r²SCAN run on intermetallic BaPdGa3 (Cmcm, no. 63) finished: L* = 80, CIELAB a* = -1, b* (CIELAB color) = 14, C*ab = 14
r²SCAN run on rhodium iridium telluride RhIr2Te6 (C2/m, no. 12) finished: L* = 76, CIELAB a* = -1, b* (CIELAB color) = -3, C*ab = 3
r²SCAN+rVV10 run on Ca2BiSb (R3m) finished: L* = 70, CIELAB a* = -1, b* (CIELAB color) = 1, C*ab = 1
r²SCAN run on barium aluminum germanide Ba2Al7Ge (P-4m2, no. 115) finished: L* = 82, CIELAB a* = 0.00, b* (CIELAB color) = -2, C*ab = 2
r²SCAN run on intermetallic ZrRh2 (Pnma, no. 62) finished: L* = 78, CIELAB a* = 2, b* (CIELAB color) = 1, C*ab = 3
r²SCAN run on intermetallic MgRh3Ir2 (C2/m, no. 12) finished: L* = 88, CIELAB a* = 0.00, b* (CIELAB color) = 1, C*ab = 1
r²SCAN run on tantalum cobalt boride Ta2CoB2 (Immm, no. 71) finished: L* = 75, CIELAB a* = 2, b* (CIELAB color) = 1, C*ab = 2
r²SCAN run on rhodium tin telluride Rh4Sn3Te (Pm, no. 6) finished: L* = 77, CIELAB a* = 1, b* (CIELAB color) = 4, C*ab = 4